Simulation summary

Crystal & Symmetry & Method & Result \\
\hline
SrFe2P4O14 & No. 2 & r²SCAN+U+rVV10 & calculated density 3.59 g/cm3; decomposition energy ΔE_d (compound minus competing phases) -20 meV per atom \\
SnAg16Si7S24 & No. 1 & r²SCANh & magnetic moment per atom 0.0 Bohr magnetons per atom \\